With HSE, we obtain for a complex of N substituting for O and N substituting for O in tetragonal O4 Si1 Zr1 (I4_1/amd, no. 141) a (0/1+) charge transition level above the VBM of 2.54 eV, a (0/1+) charge transition level below the CBM of 3.92 eV, a (2−/0) charge transition level above the VBM of 3.36 eV and a (2−/0) charge transition level below the CBM of 3.10 eV.

With HSE, we obtain for Sc on the Bi site in monoclinic Bi1 O6 Sc1 Sr2 (P2_1/c, no. 14) a (2−/0) charge transition level above the VBM of 1.34 eV and a (2−/0) charge transition level below the CBM of 2.36 eV.

With HSE, we obtain for a complex of B substituting for Si and B substituting for Si in sinoite (Si2N2O) (remark: the host may rearrange around B_Si–B_Si(0)) a (1−/0) charge transition level above the VBM of 1.77 eV and a (1−/0) charge transition level below the CBM of 4.84 eV.

Measurements on ZnO (P63mc) find a defect level above the valence band of 280 meV (single crystal, for Li, acceptor, Li on Zn site, DLTS) and a defect level above the valence band of 280 meV (for Li, acceptor, Zn site). Calculations on Li substituting for Zn in wurtzite ZnO with r2SCAN with HSE06 band edges (remark: further charges may be stable) yield a (1−/0) charge transition level above the VBM of 0.37 eV and a (1−/0) charge transition level below the CBM of 2.15 eV.

Calculations on a H interstitial in monoclinic O3 Te1 Tl2 (P2_1/c, no. 14) with DD-RSH-CAM yield a (1−/1+) charge transition level above the VBM of 3.07 eV and a (1−/1+) charge transition level below the CBM of 0.47 eV.

With HSE, we obtain for O vacancy in Na2LuMoO4(PO4) (Ibca) (site 16f at 0.24 0.01 0.57) (remark: further charges may be stable) a (0/2+) charge transition level above the VBM of 3.70 eV and a (0/2+) charge transition level below the CBM of 2.01 eV.

With r2SCAN with HSE06 band edges, we obtain for a vanadium interstitial in zircon-type ScVO4 (remark: further charges may be stable) a (4+/5+) charge transition level above the VBM of 1.40 eV, a (4+/5+) charge transition level below the CBM of 2.76 eV, a (3+/4+) charge transition level above the VBM of 1.47 eV, a (3+/4+) charge transition level below the CBM of 2.69 eV, a (2+/3+) charge transition level above the VBM of 2.31 eV and a (2+/3+) charge transition level below the CBM of 1.85 eV.

With r2SCAN+rVV10 with HSE06 band edges, we obtain for N on the F site in orthorhombic F2 N1 P1 (Cmc2_1, no. 36) a (0/1+) charge transition level above the VBM of 2.06 eV, a (0/1+) charge transition level below the CBM of 5.60 eV, a (1−/0) charge transition level above the VBM of 3.50 eV, a (1−/0) charge transition level below the CBM of 4.16 eV, a (2−/1−) charge transition level above the VBM of 4.60 eV and a (2−/1−) charge transition level below the CBM of 3.06 eV.

With HSE, we obtain for an O vacancy defect in orthorhombic Ba5 O2 P2 (Ima2, no. 46) (site 4a at 0 0 0.4) a (1+/2+) charge transition level above the VBM of 0.52 eV, a (1+/2+) charge transition level below the CBM of 1.35 eV, a (0/1+) charge transition level above the VBM of 1.56 eV, a (0/1+) charge transition level below the CBM of 0.31 eV, a (1−/0) charge transition level above the VBM of 1.76 eV and a (1−/0) charge transition level below the CBM of 0.10 eV.

Calculations on F vacancy in InF3 (R-3c) with r2SCAN with HSE06 band edges yield a (1−/1+) charge transition level above the VBM of 5.34 eV and a (1−/1+) charge transition level below the CBM of 1.12 eV.

With r2SCAN with HSE06 band edges, we obtain for a H interstitial in triclinic Ca2 O10 Si2 Ti1 Zr1 (P-1, no. 2) (remark: further charges may be stable) a (0/1+) charge transition level above the VBM of 3.78 eV and a (0/1+) charge transition level below the CBM of 1.24 eV.

Calculations on S substituting for P in hexagonal In2 P2 Sr1 (P6_3/mmc, no. 194) with DD-RSH-CAM (remark: further charges may be stable) yield a (0/1+) charge transition level above the VBM of 1.03 eV and a (0/1+) charge transition level below the CBM of 0.00 eV.

Calculations on N on Te's site in ZnBeTe2 (Pmn21) (site 2a at 0 0.39 0.27) with r2SCAN+rVV10 with HSE06 band edges yield a (1−/0) charge transition level above the VBM of 0.06 eV and a (1−/0) charge transition level below the CBM of 2.56 eV.

With r2SCAN with HSE06 band edges, we obtain for a Bi interstitial in orthorhombic BiVO4 a (3+/5+) charge transition level above the VBM of 1.01 eV, a (3+/5+) charge transition level below the CBM of 2.72 eV, a (1+/3+) charge transition level above the VBM of 2.70 eV, a (1+/3+) charge transition level below the CBM of 1.03 eV, a (0/1+) charge transition level above the VBM of 2.80 eV and a (0/1+) charge transition level below the CBM of 0.93 eV.

Calculations on La on the Pd site in monoclinic La2 O6 Pd1 Zn1 (P2_1/c, no. 14) with HSE yield a (0/1+) charge transition level above the VBM of 0.21 eV, a (0/1+) charge transition level below the CBM of 2.73 eV, a (1−/0) charge transition level above the VBM of 0.66 eV and a (1−/0) charge transition level below the CBM of 2.28 eV.

Calculations on Br substituting for O in rhombohedral Ga1 In1 O4 Zn1 (R3m, no. 160) (site 3a at 0 0 0.36) with HSE (remark: further charges may be stable) yield a (0/1+) charge transition level above the VBM of 3.00 eV and a (0/1+) charge transition level below the CBM of 0.03 eV.